bare InP(110), Cl atom (bonded to In of the surface) of reacted SiCl4 (split into Cl3Si (on P) and Cl (on In)), coverage 0.68 per nm² by r2SCAN+rVV10 (remark: other products may be lower) -> length of the Cl-In bond to the substrate 2.38 Å, Δz above the uppermost heavy atom of the adsorbate-free surface 1.7 Å